Simulation summary

formula; space group; method; shear modulus μ [GPa]; elastic modulus (E) [GPa]
Bi4V2O11; No. 14; DFT-r2SCAN; 36; 88
HfTa2C3; No. 59; DFT-r2SCAN; 222; 537